At the LDA level, a (001)-oriented film of AgRu₅Y₆ (~7 Å thick ({110} of the parent cubic lattice), outermost Ru replaced by Fe) shows a work function of 3.1 eV.
At the HSE06 level, Hg_Cd in ZnCdSi₂P₄ in I-4 (1 of 5 replaced) shows a ΔE_sub of 0.5 eV.
According to LDA, the (11-20) surface of Ca4MgTe5 in R-3m (8.8 Å film) has an electron affinity of 3.1 eV.
According to PBEsol, the (10-10) surface of ScNb2B6 in P6/mmm (13.9 Å film) has a surface energy γ of 3.9 J/m².
According to r2SCAN, Cl_Se in SnHf₄C₂Se in P-6m2 (1 of 4 replaced) (remark: doubtful) has a ΔE_sub of 0.7 eV.
At the HSE06 level, a (10-10)-oriented surface of MoTiSi in P-62m (film thickness 5.9 Å) shows a theoretical band gap of 0.0 eV.
At the MACE-MPA-0 (machine-learned potential) level, a (001)-oriented surface of rock-salt erbium monosulfide (film thickness 10.9 Å) (remark: not the ground state) shows a surface energy γ of 0.4 J/m².
According to optB88-vdW, a (100)-oriented surface of ZnSr₂PAs in Cmc2₁ (film thickness 4.2 Å) (remark: doubtful: it includes the strain energy of another functional's geometry) has a surface energy γ of 0.9 J/m².
At the MEAM (force field) level, Pt₅Fe₄ in I4/mmm shows an atomic volume of 14 Å^3/atom.
According to mBEEF, B_N (next to 1 Mo and 5 Sc) in MoSc₃N₄ in P2/c (1 of 16 replaced) has a D(E) averaged from about 0.4 eV below to about 0.4 eV above EF of 0.209 states/eV per atom.
According to MS-PBEl, a (110)-oriented surface of BiCu₃Se₄ in Pmn2₁ (film thickness 10.4 Å) (remark: doubtful: it includes the strain energy of another functional's geometry) has a surface energy γ of 0.2 J/m².
According to r2SCAN, Pd₆TaCa in P4/mmm (remark: doubtful) has a D(E) averaged from about 0.4 eV below to about 0.4 eV above EF of 0.248 states/eV per atom.
At the PBEsol level, a (110)-oriented surface of SnNiPtSc in F-43m (film thickness 4.5 Å) shows a D(E) averaged from about 0.2 eV below to about 0.2 eV above EF of 0.750 states/eV per atom.
At the HSE06 level, Ge_Si× (site 1 of 5) in Ge₇Si₅ in Pm (supercell size: 24 atoms) shows a theoretical maximum bandgap in the neighbourhood of the Fermi energy of 1.075 eV and a theoretical HOMO-LUMO gap of 1.075 eV.
At the WC level, Ga₃Zn₈Sr₃ in C2/m shows a D(E) averaged from about 0.4 eV below to about 0.4 eV above EF of 0.404 states/eV per atom.
According to r2SCAN, Y_Ta in tantalum(V) oxide in Pmmn (doped with 12.5% yttrium) has a mean distance between the dopant and its 6 nearest neighbours of 2.282 Å and a per-atom volume change ΔV/V0 of 1.763 %.